Simulation summary

- Al3NiPt2 [#115]: PET-OMat-S (machine-learned potential) volume 17 Å³/atom
- Co2ZrEr [#225]: MACE-MPA-0 (machine-learned potential) volume 17 Å³/atom
- BiAg5O5 [#12], biaxial ε∥ = -0.8%, (001) plane: MACE-MPA-0 (machine-learned potential) volume 15 Å³/atom
- PbNiY [#194]: SevenNet-0 (machine-learned potential) volume 22 Å³/atom
- C6H10S6 [C2], at 6 GPa: r2SCAN+D4 volume 10 Å³/atom
- NbHf2Ge2 [#127]: SevenNet-l3i5 (machine-learned potential) volume 18 Å³/atom
- ScY6GaN8 [P3m1]: LDA volume 15 Å³/atom
- chalcopyrite BeGeN2: MACE-MPA-0 (machine-learned potential) volume 9 Å³/atom
- MgZnAg4Si2S8 [Amm2]: PBEsol volume 21 Å³/atom
- Pb3HgS3Se [#160]: r2SCAN volume 26 Å³/atom
- ZnCd2Te3 [#71]: PBEsol volume 26 Å³/atom
- AgZrLaN [#63], biaxial ε∥ = -1%, (100) plane: PBEsol volume 19 Å³/atom